{"compound": "TiTaAuC", "space_group": "R3m", "method": "r²SCAN", "bare conduction-electron plasma energy Ep [eV]": 2.41, "smallest principal Drude plasma energy ħω_p [eV]": 1.65, "lowest plasmon excitation energy [eV]": 14.04, "−Re(ε)/Im(ε) at a wavelength of 633 nm": 0.11, "percentage of solar radiation absorbed by an opaque slab [%]": 41, "daylight transmission at 10 nm thickness [%]": 29}
{"compound": "Sc2FeRh5B2", "space_group": "P4/mbm", "method": "r²SCAN", "electric field gradient Vzz at Sc [×10²¹ V/m²]": -1.62, "asymmetry parameter η of the Sc EFG tensor": 0.84, "absolute value of eQV_zz/h at the scandium nucleus [MHz]": 8.60, "highest ν_NQR(Sc) [MHz]": 1.70, "electric field gradient Vzz at Fe [×10²¹ V/m²]": -0.39, "asymmetry parameter η of the Fe EFG tensor": 0.00}
{"compound": "CoNiIr4", "space_group": "Cmc21", "method": "r²SCAN", "intraband plasma frequency [eV]": 2.75, "Fermi-surface rms average of vF [×10⁵ m/s]": 1.84, "ρ0λ product [×10⁻¹⁶ Ω m²]": 13.3, "plasma frequency along the direction where it is lowest [eV]": 2.52, "ωp,max [eV]": 2.88, "ρ0λ along the best axis [×10⁻¹⁶ Ω m²]": 12.3}
{"compound": "RuPdZnSn", "space_group": "Pmmm", "method": "r²SCAN", "bulk resistivity times mean free path along the axis where the product is largest [×10⁻¹⁶ Ω m²]": 15.7}